| formula | case | theory | remark | log10 k_r (reverse reaction, k_r in s⁻¹) at 250 °C | log10 of the fraction of impinging molecules that react at 250 °C |
|---|---|---|---|---|---|
| clean W(110) | reaction H2 → H* + H*, 1.13 nm² supercell, gas pressure 10 Pa | transition-state theory on optB88-vdW//r²SCAN+rVV10 | r2SCAN+rVV10 missed its lab check on barriers | 4.1 | 0.0 |